Simulation summary

Calculations on the (001) surface plane of monoclinic CuIn2Sb2 (P2_1/c) (t_film = 5.6 Å) with r²SCAN yield a work function of 4.04 eV.
With HSE, we obtain for the (11-20) surface plane of hexagonal Mg4Pt2GaGe (P-6m2) (t_film = 6.5 Å) a work function of 4.12 eV.
Calculations on the (110) surface plane of cubic ScPtAgZn (F-43m) (t_film = 4.5 Å) with HSE yield a work function of 3.79 eV.
With HISS+SOC, we obtain for the (001) surface plane of monoclinic Hf2PtGa2 (C2/m) (t_film = 8.6 Å) a work function of 4.04 eV.
Calculations on the (10-10) surface plane of hexagonal ZrCoGa (P-62m) (t_film = 19.8 Å) with optPBE-vdW yield a work function of 4.22 eV.
Calculations on the (001) surface of TaRh2 (Cmcm) (7.8 Å film) with HSE yield a work function of 4.58 eV.
Calculations on the (10-10) surface plane of hexagonal Hf2Mn3Fe (P6_3/mmc) (t_film = 8.3 Å) with r²SCAN (remark: doubtful) yield a work function of 3.83 eV.
Calculations on the (100) surface of MoMn2B4 (Immm) (6.0 Å film) with BEEF-vdW yield a work function of 5.12 eV.